Calculated properties

compound  functional  r_Ga–H (new bond in product 1) [Å]  MBO(Ga–H) for the new bond in the first product  q$_{Hirshfeld}$(Ga) in product 1 [e]  distance between the newly bonded Si and C atoms in the second product [Å]  Mayer bond order of the new Si-C bond in the second product  Hirshfeld charge of the silicon atom in the second product [e]
ligand redistribution GaH$_2$(C$_2$H$_5$)(g) + SiH$_4$(g) → GaH$_3$(g) + SiH$_3$CH$_2$CH$_3$(g)  ωB97X-D3(BJ)  1.57  0.96  0.40  1.87  1.06  0.30